| Compound | Space group | System | Theory | Remark | Result |
|---|---|---|---|---|---|
| S1 Se2 | C2 | +0.5% equibiaxial strain in (010) | rVV10 | doubtful: it relaxed to a cell whose proportions differ from the given one's by over 8% | softest optical mode frequency at q = 0 (negative if unstable) 117.7 1/cm |
| Al3 Cu1 P2 Te2 | P$\bar{4}$m2 | - | PBEsol | - | formation energy -0.40 eV atom⁻¹ |
| Ga1 Sc3 Zn2 | P$\bar{3}$m1 | (0001) plane strained biaxially by +1.6%, remaining dimensions unchanged | BLYP | - | D(E) averaged from about 0.2 eV below to about 0.2 eV above E$_{F}$ 0.850 states/eV per atom |
| ordered In$_{0.5}$Sc$_{0.5}$N | I$\bar{4}$2d | - | PBEsol | - | softest optical mode frequency at q = 0 (negative if unstable) 132.2 1/cm; mean high-frequency relative permittivity 6.773; directionally averaged long-wavelength refractive index 2.603; signed birefringence (n$_{ε}$ − n$_{ω}$) 0.011 |
| Al2 Sr1 Te4 | P4/nbm | -1% equibiaxial strain in (110) | PBEsol | doubtful | ε(0) 11.7 |
| Ru6Zn4SiGe | C2/m | - | r²SCAN | - | formation energy -0.14 eV atom⁻¹ |
| N5 Nb3 Ti2 | P$\bar{6}$m2 | - | HSEsol | - | maximum site-projected spin moment 0.599 μ_B |
| CuPd3 | I4/mmm | - | LDA (VWN) | - | D(E) averaged from about 0.2 eV below to about 0.2 eV above E$_{F}$ 1.361 states/eV per atom; ⟨v$_{F}$⟩ 2.437 10⁵ m/s |